Computed values

Crystal & Symmetry & Theory & Result \\
\hline
orthorhombic Au$_3$La$_3$Pd & Imm2 & r2SCAN & first-neighbor distance r(Pd–Au) 2.67 Å; distance between nearest gold atoms 2.93 Å; first-neighbor distance r(La–Pd) 2.96 Å; first-neighbor distance r(La–Au) 3.09 Å \\
Cs2LiNiCl6 & P-3m1 & r²SCAN+U+rVV10 & computed E$_g$ 0.00 eV \\